First-principles data

Crystal; Space group; Functional; Result
Cm5Tc2O12; C2/m; r2SCAN shifted to the HSE06 gap; "RI (long-wavelength limit) 2.73; clamped-ion dielectric permittivity ε(∞) 7.44; 589 nm refractive index 2.31; birefringence Δn at long wavelengths 0.754; birefringence at a wavelength of 589 nm 0.527; lowest photon energy with direct absorption coefficient α_dir ≥ 1 μm⁻¹ 1.21 eV"
YAgNiF6; P-31c; r2SCAN+U shifted to the HSE06 gap; "RI (long-wavelength limit) 1.52; clamped-ion dielectric permittivity ε(∞) 2.31; 589 nm refractive index 1.53; birefringence Δn at long wavelengths 0.032; birefringence at a wavelength of 589 nm 0.033; νd 68"
orthorhombic calcium tin selenide (Ca2SnSe3); Immm; r2SCAN+rVV10 shifted to the HSE06 gap; "RI (long-wavelength limit) 3.00; clamped-ion dielectric permittivity ε(∞) 8.98; birefringence Δn at long wavelengths 0.708; birefringence at a wavelength of 589 nm 0.573; lowest photon energy with direct absorption coefficient α_dir ≥ 1 μm⁻¹ 1.76 eV; computed energy difference ΔE (absorption onset minus band gap) 0.08 eV"
orthorhombic Mg2OSe; Pmmn; r2SCAN shifted to the HSE06 gap; "RI (long-wavelength limit) 2.18; clamped-ion dielectric permittivity ε(∞) 4.76; 589 nm refractive index 2.26; birefringence Δn at long wavelengths 0.070; birefringence at a wavelength of 589 nm 0.083; νd 21"
monoclinic rubidium lead uranium sulfide (Rb2PbUS4); P2/m; r2SCAN+rVV10 shifted to the HSE06 gap; "RI (long-wavelength limit) 2.23; clamped-ion dielectric permittivity ε(∞) 4.98; 589 nm refractive index 2.34; birefringence Δn at long wavelengths 0.186; birefringence at a wavelength of 589 nm 0.252; lowest photon energy with direct absorption coefficient α_dir ≥ 1 μm⁻¹ 2.77 eV"
monoclinic C8H6Br2CuN2; C2/m; r2SCAN+rVV10 shifted to the HSE06 gap; "RI (long-wavelength limit) 2.00; clamped-ion dielectric permittivity ε(∞) 3.99; 589 nm refractive index 2.11; birefringence Δn at long wavelengths 0.271; birefringence at a wavelength of 589 nm 0.286; lowest photon energy with direct absorption coefficient α_dir ≥ 1 μm⁻¹ 2.69 eV"
tetragonal cesium cadmium hydride (Cs3CdH5); I4/mcm; r2SCAN shifted to the HSE06 gap; "RI (long-wavelength limit) 1.75; clamped-ion dielectric permittivity ε(∞) 3.07; 589 nm refractive index 1.80; birefringence Δn at long wavelengths 0.019; birefringence at a wavelength of 589 nm 0.023; νd 21"
CaBiGaO5; C2/c; r2SCAN shifted to the HSE06 gap; "RI (long-wavelength limit) 2.00; clamped-ion dielectric permittivity ε(∞) 3.98; 589 nm refractive index 2.08; birefringence Δn at long wavelengths 0.040; birefringence at a wavelength of 589 nm 0.052; lowest photon energy with direct absorption coefficient α_dir ≥ 1 μm⁻¹ 3.05 eV"
rhombohedral CaMnTi8(PO4)12; R-3; r2SCAN+U shifted to the HSE06 gap; "RI (long-wavelength limit) 1.82; clamped-ion dielectric permittivity ε(∞) 3.31; 589 nm refractive index 1.87; birefringence Δn at long wavelengths 0.002; birefringence at a wavelength of 589 nm 0.004; νd 23"
triclinic C15H12N6O3Zn; P-1; r2SCAN+rVV10 shifted to the HSE06 gap; "RI (long-wavelength limit) 1.76; clamped-ion dielectric permittivity ε(∞) 3.08; 589 nm refractive index 1.81; birefringence Δn at long wavelengths 0.411; birefringence at a wavelength of 589 nm 0.469; νd 19"
K2GeVF6; P-1; r2SCAN+U shifted to the HSE06 gap; "RI (long-wavelength limit) 1.61; clamped-ion dielectric permittivity ε(∞) 2.58; 589 nm refractive index 1.63; birefringence Δn at long wavelengths 0.005; birefringence at a wavelength of 589 nm 0.005; νd 30"
monoclinic C3H6CdO6; C2/c; r2SCAN+rVV10 shifted to the HSE06 gap; "RI (long-wavelength limit) 1.60; clamped-ion dielectric permittivity ε(∞) 2.55; 589 nm refractive index 1.61; birefringence Δn at long wavelengths 0.146; birefringence at a wavelength of 589 nm 0.155; νd 56"
monoclinic K2NdP5O15; Cc; r2SCAN shifted to the HSE06 gap; "RI (long-wavelength limit) 1.58; clamped-ion dielectric permittivity ε(∞) 2.50; 589 nm refractive index 1.59; birefringence Δn at long wavelengths 0.006; birefringence at a wavelength of 589 nm 0.007; νd 78"
C10H12Nd2O14; P-1; r2SCAN+rVV10 shifted to the HSE06 gap; "RI (long-wavelength limit) 1.65; clamped-ion dielectric permittivity ε(∞) 2.73; 589 nm refractive index 1.67; birefringence Δn at long wavelengths 0.098; birefringence at a wavelength of 589 nm 0.106; νd 57"
rhombohedral titanium tantalum oxide (TiTa3O6); R-3; r2SCAN+U shifted to the HSE06 gap; "RI (long-wavelength limit) 3.02; clamped-ion dielectric permittivity ε(∞) 9.12; 589 nm refractive index 3.10; birefringence Δn at long wavelengths 0.243; birefringence at a wavelength of 589 nm 0.323; lowest photon energy with direct absorption coefficient α_dir ≥ 1 μm⁻¹ 1.36 eV"
orthorhombic Co2OF3; Cmcm; r2SCAN+U shifted to the HSE06 gap; "RI (long-wavelength limit) 1.96; clamped-ion dielectric permittivity ε(∞) 3.86; 589 nm refractive index 2.18; birefringence Δn at long wavelengths 0.702; birefringence at a wavelength of 589 nm 1.093; lowest photon energy with direct absorption coefficient α_dir ≥ 1 μm⁻¹ 2.57 eV"